Simulation summary

LiBaBiI3Cl3 (P1, No. 1) / AM05 (remark: doubtful: it includes the strain energy of another functional's geometry) / energy of mixing ΔE_mix (reference states: LiBaBiCl6 and LiBaBiI6, both in space group P312) -1.029 meV per atom